Simulation summary

AuLa2Sr (space group P4mm, #99) was studied in PBEsol, where its elastic stiffness constant C33 equals 37.15 GPa, its elastic stiffness constant C44 equals 19.72 GPa, its directionally averaged bare plasma frequency equals 3.248 eV, its bare in-plane plasma frequency ω_p,ab equals 3.448 eV, its intraband plasma frequency ω_p (E ∥ c) equals 2.807 eV and its ρ_0λ averaged over transport directions equals 15.82 10⁻¹⁶ Ω m².
InMg6Sn (space group P-6m2, #187) was studied in PBEsol, where its elastic stiffness constant C33 equals 78.48 GPa, its elastic stiffness constant C44 equals 11.30 GPa, its ν_VRH equals 0.321, its speed of sound (longitudinal, polycrystalline) equals 4.343 km s⁻¹, its transverse wave speed c_T in a polycrystalline solid equals 2.228 km s⁻¹ and its Debye temperature from elastic constants equals 264.9 K.
BaCaLa2Au (space group P4/mmm) was studied in optB88-vdW, where its elastic stiffness constant C33 equals 73.93 GPa, its elastic stiffness constant C44 equals 14.32 GPa, its ν_VRH equals 0.319, its speed of sound (longitudinal, polycrystalline) equals 3.380 km s⁻¹, its transverse wave speed c_T in a polycrystalline solid equals 1.742 km s⁻¹ and its Debye temperature from elastic constants equals 169.3 K.
AlGe5Ni4Rh2 (space group I4/mmm, #139) was studied in PBEsol, where its elastic stiffness constant C33 equals 215.7 GPa, its elastic stiffness constant C44 equals 39.31 GPa, its ν_VRH equals 0.429, its speed of sound (longitudinal, polycrystalline) equals 4.826 km s⁻¹, its transverse wave speed c_T in a polycrystalline solid equals 1.703 km s⁻¹ and its Debye temperature from elastic constants equals 246.3 K.
GeNiZr (space group P-62m, #189) was studied in PBEsol, where its elastic stiffness constant C33 equals 260.0 GPa, its elastic stiffness constant C44 equals 116.9 GPa, its ν_VRH equals 0.301, its speed of sound (longitudinal, polycrystalline) equals 5.738 km s⁻¹, its transverse wave speed c_T in a polycrystalline solid equals 3.058 km s⁻¹ and its Debye temperature from elastic constants equals 410.2 K.
AsB4N2P (space group R3m, #160) was studied in PBEsol, where its elastic stiffness constant C33 equals 561.6 GPa, its elastic stiffness constant C44 equals 142.4 GPa, its ν_VRH equals 0.232, its empirical Vickers hardness estimate equals 20.30 GPa, its speed of sound (longitudinal, polycrystalline) equals 9.775 km s⁻¹ and its transverse wave speed c_T in a polycrystalline solid equals 5.775 km s⁻¹.
Within rVV10, ZrPt3S8 (space group P-3m1) is found to have an elastic stiffness constant C33 of 37.53 GPa, an elastic stiffness constant C44 of 19.74 GPa and a ν_VRH of 0.232.
Within HSE06, Ni2Si3V (space group P-4m2, #115) is found to have an elastic stiffness constant C33 of 265.0 GPa, an elastic stiffness constant C44 of 43.18 GPa, a ν_VRH of 0.362, a speed of sound (longitudinal, polycrystalline) of 6.936 km s⁻¹, a transverse wave speed c_T in a polycrystalline solid of 3.222 km s⁻¹ and a Debye temperature from elastic constants of 458.4 K.
GeNbPd (space group P6_3mc, #186) was studied in PBEsol, where its elastic stiffness constant C33 equals 208.6 GPa, its elastic stiffness constant C44 equals 60.98 GPa, its directionally averaged bare plasma frequency equals 2.774 eV, its bare in-plane plasma frequency ω_p,ab equals 2.503 eV, its intraband plasma frequency ω_p (E ∥ c) equals 3.249 eV and its ρ_0λ averaged over transport directions equals 17.70 10⁻¹⁶ Ω m².
Within HSE06, BiCdCl6Cs (space group P312, #149) is found to have an elastic stiffness constant C33 of 12.69 GPa, an elastic stiffness constant C44 of 4.94 GPa, a ν_VRH of 0.336, a speed of sound (longitudinal, polycrystalline) of 2.414 km s⁻¹, a transverse wave speed c_T in a polycrystalline solid of 1.201 km s⁻¹ and a Debye temperature from elastic constants of 120.5 K.
Au2In3Sn (space group R3m, #160) was studied in PBEsol, where its elastic stiffness constant C33 equals 101.8 GPa, its elastic stiffness constant C44 equals 20.72 GPa, its directionally averaged bare plasma frequency equals 6.549 eV, its bare in-plane plasma frequency ω_p,ab equals 6.514 eV, its intraband plasma frequency ω_p (E ∥ c) equals 6.619 eV and its ρ_0λ averaged over transport directions equals 12.35 10⁻¹⁶ Ω m².
Within PBEsol, B2BaCu2 (space group I4/mmm, #139) is found to have an elastic stiffness constant C33 of 123.5 GPa, an elastic stiffness constant C44 of 35.25 GPa, a directionally averaged bare plasma frequency of 5.470 eV, a bare in-plane plasma frequency ω_p,ab of 6.019 eV, an intraband plasma frequency ω_p (E ∥ c) of 4.161 eV and a ρ_0λ averaged over transport directions of 12.42 10⁻¹⁶ Ω m².